Within HSE06//r²SCAN+rVV10, the removal of one surface atom as GaF3(g) on GaN(10-10), with one F on each top Ga and one H on each top N, after adsorbing 4.1 HF per nm² (0.99 nm² cell) (remark: not checked against measurements; a rebuilt layer, which a real surface needn't reach; an upper bound) is found to have a lowest-energy removal cost among the sites examined, any ligands taken off the surface of 1.93 eV. Within rev-vdW-DF2//r²SCAN+rVV10, the removal of one surface atom as WOCl4(g) on tungsten (110) surface with a half-monolayer (2×1) oxygen overlayer in threefold hollow sites, after adsorption of 7.1 chlorine atoms per square nanometer (1.13 nm² supercell) (remark: not checked against measurements; a rebuilt layer, which a real surface needn't reach; an upper bound) is found to have a lowest-energy removal cost among the sites examined, any ligands taken off the surface of 5.14 eV. Within r²SCAN+rVV10, the removal of one surface atom as NH3(g) on β-Si3N4(0001) with 6.0 F and 6.0 NH per nm², after adsorbing 5.3 HF per nm² (1.50 nm² cell) (remark: not checked against measurements; a rebuilt layer, which a real surface needn't reach; an upper bound) is found to have a lowest-energy removal cost among the sites examined, any ligands taken off the surface of 0.74 eV. Within rev-vdW-DF2//r²SCAN+rVV10, the removal of one surface atom as InBr3(g) on clean InP(110) surface after uptake of 16.3 Br atoms/nm² (1.47 nm² supercell) (remark: not checked against measurements; a lower structure may exist; a rebuilt layer, which a real surface needn't reach; an upper bound) is found to have a lowest-energy removal cost among the sites examined, any ligands taken off the surface of 1.04 eV. Within r²SCAN+rVV10, the removal of one surface atom as SiCl4(g) on chlorine-modified α-quartz SiO₂(0001), obtained from the bare siloxane-terminated surface by replacing 7.0 O/nm² with 2 Cl apiece (1.44 nm² supercell) (remark: not checked against measurements; a rebuilt layer, which a real surface needn't reach; an upper bound) is found to have a lowest-energy removal cost among the sites examined, any ligands taken off the surface of 0.37 eV. The removal of one surface atom as GeH3(g) on Ge(110) with a full top-site H termination (one H per top Ge atom) after adsorbing 1.5 HCl per nm² (1.36 nm² supercell) was studied in r²SCAN+rVV10 (remark: not checked against measurements; a rebuilt layer, which a real surface needn't reach; an upper bound), where its lowest-energy removal cost among the sites examined, any ligands taken off the surface equals 2.73 eV. Within rev-vdW-DF2//r²SCAN+rVV10, the removal of one surface atom as RuI3(g) on bare Ru(101̄0) following iodine adsorption, 8.7 × 10¹⁴ cm⁻² I added (0.92 nm² supercell) (remark: not checked against measurements; an upper bound; its electronic state is in doubt; r2SCAN+rVV10's magnetism here may be an artefact) is found to have a lowest-energy removal cost among the sites examined, any ligands taken off the surface of 6.33 eV. The removal of one surface atom as Au(g) on bare Au(100) following iodine adsorption, 5.9 × 10¹⁴ cm⁻² I added (1.34 nm² supercell) was studied in rev-vdW-DF2//r²SCAN+rVV10 (remark: not checked against measurements; an upper bound), where its lowest-energy removal cost among the sites examined, any ligands taken off the surface equals 3.63 eV. Within r²SCAN+rVV10, the removal of one surface atom as ZnCl2(g) on rearranged form of amorphous InGaZnO4 with OH, after adsorbing 5.2 HCl per nm² (1.16 nm² cell) (remark: not checked against measurements; a rebuilt layer, which a real surface needn't reach; an upper bound; one patch of a glass that a learned potential made) is found to have a lowest-energy removal cost among the sites examined, any ligands taken off the surface of 2.89 eV. The removal of one surface atom as AlCl3(g) on initially clean amorphous Al₂O₃ after adsorption of 5.4 HCl/nm² (1.11 nm² supercell) was studied in RPBE//r²SCAN+rVV10 (remark: not checked against measurements; a rebuilt layer, which a real surface needn't reach; an upper bound; one patch of a glass that a learned potential made), where its lowest-energy removal cost among the sites examined, any ligands taken off the surface equals 1.89 eV. Within RPBE//r²SCAN+rVV10, the removal of one surface atom as SnF4(g) on SnO₂(110) (rutile, initially clean) following 1:2 O-to-F exchange of 7.0 O/nm² (1.29 nm² supercell) (remark: not checked against measurements; a rebuilt layer, which a real surface needn't reach; an upper bound; sensitive to the slab's thickness) is found to have a lowest-energy removal cost among the sites examined, any ligands taken off the surface of 0.75 eV. The removal of one surface atom as Ni(g) on initially clean NiSi(010) (Pnma setting, b the shortest axis) after adsorption of 10.6 S/nm² (1.13 nm² supercell) was studied in r²SCAN+rVV10 (remark: not checked against measurements; a rebuilt layer, which a real surface needn't reach; an upper bound; the starting surface has a lower form), where its lowest-energy removal cost among the sites examined, any ligands taken off the surface equals 5.79 eV. The removal of one surface atom as SiCl3(g) on 4H-SiC(000-1), with one H on each top C atom, after adsorbing 3.1 HCl per nm² (0.98 nm² cell) was studied in rev-vdW-DF2//r²SCAN+rVV10 (remark: not checked against measurements; a rebuilt layer, which a real surface needn't reach; an upper bound; on the hexagonally stacked one of this polytype's two terraces), where its lowest-energy removal cost among the sites examined, any ligands taken off the surface equals 3.55 eV. The removal of one surface atom as NO(g) on initially pristine ZrN (100), with 9.5 N per nm² replaced by O (0.84 nm² supercell) was studied in r²SCAN+rVV10 (remark: not checked against measurements; an upper bound), where its lowest-energy removal cost among the sites examined, any ligands taken off the surface equals 10.14 eV. The removal of one surface atom as SiF2(g) on clean (2×2) adatom-reconstructed Si(111) surface, with rest atoms, after uptake of 7.8 F atoms/nm² (1.53 nm² supercell) was studied in RPBE//r²SCAN+rVV10 (remark: not checked against measurements; a rebuilt layer, which a real surface needn't reach; an upper bound), where its lowest-energy removal cost among the sites examined, any ligands taken off the surface equals 1.52 eV. Within rev-vdW-DF2//r²SCAN+rVV10, the removal of one surface atom as CF2(g) on diamond(111), with one H on each top C atom, after replacing 18.3 H per nm² by F (0.88 nm² cell) (remark: not checked against measurements; an upper bound) is found to have a lowest-energy removal cost among the sites examined, any ligands taken off the surface of 7.43 eV. Within HSE06//r²SCAN+rVV10, the removal of one surface atom as H2O(g) on aminated monoclinic HfO2(001), with 3.8 bridging NH2 and 3.8 bridging OH per nm², after adsorbing 3.8 HF per nm² (1.05 nm² cell) (remark: not checked against measurements; a rebuilt layer, which a real surface needn't reach; an upper bound; the starting surface has a lower form) is found to have a lowest-energy removal cost among the sites examined, any ligands taken off the surface of 1.65 eV. The removal of one surface atom as CuBr(g) on HBr-adsorbed Cu₂O(111) (surface density 4.8 HBr nm⁻², no preadsorbed species) (1.24 nm² supercell) was studied in rev-vdW-DF2//r²SCAN+rVV10 (remark: not checked against measurements; a rebuilt layer, which a real surface needn't reach; an upper bound), where its lowest-energy removal cost among the sites examined, any ligands taken off the surface equals 2.61 eV. The removal of one surface atom as SrCl2(g) on hydroxylated tetragonal SrTiO₃(001) (SrO termination, reconstructed) with Sr-Sr bridging OH and lattice OH, after adsorbing 5.0 HCl per nm² (1.21 nm² supercell) was studied in rev-vdW-DF2//r²SCAN+rVV10 (remark: not checked against measurements; a rebuilt layer, which a real surface needn't reach; an upper bound), where its lowest-energy removal cost among the sites examined, any ligands taken off the surface equals 3.95 eV. The removal of one surface atom as GaCl3(g) on clean In₀.₅Ga₀.₅As(110) surface after uptake of 5.5 Cl atoms/nm² (1.46 nm² supercell) was studied in r²SCAN+rVV10 (remark: not checked against measurements; a rebuilt layer, which a real surface needn't reach; an upper bound; the alloy is an ordered stand-in), where its lowest-energy removal cost among the sites examined, any ligands taken off the surface equals 2.58 eV. Within RPBE//r²SCAN+rVV10, the removal of one surface atom as PdF2(g) on bare Pd(111) following fluorine adsorption, 3.8 × 10¹⁴ cm⁻² F added (0.79 nm² supercell) (remark: not checked against measurements; an upper bound; its electronic state is in doubt; r2SCAN+rVV10's magnetism here may be an artefact) is found to have a lowest-energy removal cost among the sites examined, any ligands taken off the surface of 2.51 eV. The removal of one surface atom as NbI3(g) on bare Nb(110) following iodine adsorption, 9.8 × 10¹⁴ cm⁻² I added (0.92 nm² supercell) was studied in rev-vdW-DF2//r²SCAN+rVV10 (remark: not checked against measurements; a rebuilt layer, which a real surface needn't reach; an upper bound), where its lowest-energy removal cost among the sites examined, any ligands taken off the surface equals 3.15 eV. The removal of one surface atom as NF3(g) on clean HfN(100) surface after uptake of 29.4 F atoms/nm² (0.81 nm² supercell) was studied in r²SCAN+rVV10 (remark: not checked against measurements; a rebuilt layer, which a real surface needn't reach; an upper bound; its electronic state is in doubt; the slab may be too thin), where its lowest-energy removal cost among the sites examined, any ligands taken off the surface equals 14.15 eV. The removal of one surface atom as SiCl4(g) on (100)-(2×1) Si₀.₅Ge₀.₅ with a single H on each dimer atom, having adsorbed 3.3 HCl per nm² (1.23 nm² supercell) was studied in rev-vdW-DF2//r²SCAN+rVV10 (remark: not checked against measurements; a rebuilt layer, which a real surface needn't reach; an upper bound; one random arrangement of the alloy), where its lowest-energy removal cost among the sites examined, any ligands taken off the surface equals 1.90 eV. The removal of one surface atom as LaCl3(g) on hexagonal La₂O₃(0001), initially bare, with 1.7 O per nm² each replaced by 2 Cl (1.20 nm² supercell) was studied in RPBE//r²SCAN+rVV10 (remark: not checked against measurements; an upper bound), where its lowest-energy removal cost among the sites examined, any ligands taken off the surface equals 4.24 eV.